Calculated properties

| compound | symmetry | system | functional | remark | result |
|---|---|---|---|---|---|
| tetragonal CuAl$_{2}$ | I4/mcm | magnesium on the aluminum site (Mg$_{Al}$) | PBEsol + defect scattering theory | not checked against measurements | Tr(Δρ$_{0}$)/(3c) (c → 0) 2.27 μΩ cm per at.% |
| dissociative ionization of gaseous Bi(NH$_{2}$)$_{2}$ by electron impact to give Bi(NH$_{2}$) + NH$_{2}$⁺ + 2 e⁻ | - | - | B2GP-PLYP-D3(BJ)//ωB97X-D3(BJ) | not checked against measurements | thermodynamic threshold energy at 0 K 13.02 eV |
| O interstitial in 1:2:1 (In:Ga:Zn) amorphous In-Ga-Zn oxide | - | at a site where it rests at charge 0 as a peroxide ion, with O bonded to Ga at 1.91 Å, Zn at 1.94 Å, and O bonded to Ga at 1.87 Å, Fermi level at the conduction band minimum, against ½O2 | HSE06 | a learned potential made the glass; not checked against measurements, and a related check on crystals missed; one site in one model | defect formation energy E^f[X^q] for q = 0 0.97 eV; defect formation energy E^f[X^q] for q = -2 -1.26 eV |
| the first transition state in the aqueous oxidation of the Si-Si bond of SiH(OH)-SiH2 in the ring SiH(OH)(SiH2)3 (a cluster model of amorphous silicon) by peracetic acid | - | 3 further explicit waters, etchant at 1 mol/L, multistep oxidation; at this point: Si-O forms and H transfer | ωB97M-V/SMD//B3LYP-D4 | - | WBI(Si–Si_leaving) 0.92; net atomic charge of the silicon centre from intrinsic atomic orbitals 0.79 e; IAO partial charge of the leaving silicon atom 0.15 e; Si-O WBO (bond being formed) 0.23 |
| elementary step CH$_{2}$CCH* + * → CH$_{2}$C* + CH* on Co(0001) | - | - | harmonic transition-state theory on RPBE//rev-vdW-DF2 | - | log10 k$_{f}$(200 °C) in s⁻¹ 1.7; log10 k$_{f}$(300 °C) in s⁻¹ 3.7; log10 k$_{f}$(400 °C) in s⁻¹ 5.1; common logarithm of the rate constant of the back reaction in s⁻¹ per site, at 300 °C and unit coverages 6.5 |
| gas-phase reaction Mo(N(CH3)2)4 + HOSiH2OSiH2OH → Mo(OSiH2OSiH2OH)(N(CH3)2)3 + HN(CH3)2 | - | second reactant: a molecular model of a pair of neighbouring silanols; surface modeled: silica | ωB97X-D3(BJ) | - | Δ$_{r}$S(298 K, 1 bar) -23.5 J/(mol K); zero-point energy correction to the reaction enthalpy 9.2 kJ mol⁻¹ |
| SiBrI* on Si-terminated TaSi$_{2}$(10-12) | - | - | rev-vdW-DF2 | some starts fell apart, so it may be short-lived | q$_{Bader}$(ads) -0.33 e; change in work function due to adsorption of one adsorbate per 1.53 nm² -0.09 eV; highest harmonic vibrational frequency of the adsorbate 447 cm⁻¹ |
| the Σ21 (4-21)[11-2] symmetric tilt grain boundary in bcc W | - | - | r2SCAN | this method missed its lab check | excess energy of the grain boundary per unit area 2.845 J m-2; interfacial excess volume per unit area 0.33 Å |
| single-layer H-MoTe$_{2}$ capped with an antiparallel MgCl$_{2}$ monolayer in the AbA BaC arrangement | - | bottom-up stacking notation, uppercase anions, strained into a commensurate 1×1 cell | rev-vdW-DF2 with spin-orbit coupling | not checked against measurements | K-point valence band edge referenced to the upper vacuum level -4.836 eV; wavefunction weight on layer 1 from the bottom at the valence band edge E$_{v}$ 100 %; wavefunction weight on layer 2 from the bottom at the valence band edge E$_{v}$ 0.00 %; CB edge position (K point) vs. top vacuum level -3.901 eV; CBM weight on layer 1 from the bottom 100 %; CBM weight on layer 2 from the bottom 0.00 % |
| reaction Ti(N(CH3)2)3Cp(g) + 2 [AlCl3]2(g) + 13/2 H2(g) → Al3Ti(s) + AlHCl2(g) + 3 CH3NCH2(g) + 5/2 C2H4(g) + 10 HCl(g) | - | - | ωB97M(2) with measured sublimation enthalpies and rev-vdW-DF2's formation energy of the solid | the same calculation in ωB97M-V missed its lab check | Δ$_{r}$H(298 K) 17.10 eV |
| cubic Au | Fm-3m | interstitial sulfur (S$_{i}$) | r2SCAN | - | relaxation volume V$_{rel}$ calculated with a supercell of 216 lattice sites 31.9 Å³; separation between the defect atom and its nearest Au neighbour 2.30 Å; Bader charge on the S point-defect atom -0.25 e |
| second intermediate formed during Si–N scission of the Si3N4 model cluster Si(OH)$_{2}$F-NHSiH$_{3}$ by HF$_{2}$⁻ in water | - | 3 further explicit waters, etchant at 1 mol/L, associative path; at this point: adduct | ωB97M-V/SMD//B3LYP-D4 | - | Wiberg bond index (WBI) for the Si-N bond to the departing group 0.38; net atomic charge of the silicon centre from intrinsic atomic orbitals 1.95 e; IAO partial charge of the leaving nitrogen atom -0.95 e |